LaCaBi in I4/mmm | SevenNet-0 (machine-learned potential) | lowest zone-center optical phonon frequency (negative if imaginary): 43.63 cm⁻¹
hexagonal ZnCdK2Sb2 in P-6m2 | PBEsol | lowest zone-center optical phonon frequency (negative if imaginary): 20.54 cm⁻¹
orthorhombic Ga2MgGeN4 in Pmm2, ε_biax = +1% in the (001) plane | PET-MAD-S 1.6 (machine-learned potential) | lowest zone-center optical phonon frequency (negative if imaginary): 147.3 cm⁻¹
diamond (C), +3.6% biaxial strain in (001), no Poisson relaxation | vdW-DF-cx | lowest zone-center optical phonon frequency (negative if imaginary): 1198 cm⁻¹